Calculated properties

Within r2SCAN shifted to the HSE06 gap, Ba3SrNb2O9 in P-3m1 is found to have an onset of direct absorption at 1 per μm of 4.63 eV, a computed onset above band gap of 0.19 eV, an onset of direct absorption at 10 per μm of 4.97 eV, a direct absorption at 589 nm of 0.00 per μm and an efficiency of an ideal solar cell 0.5 μm thick by direct absorption of 0.0 %.